DFT (r2SCAN) gives BaCoN (space group Pnma) a G of 23 GPa and a tensile modulus of 61 GPa.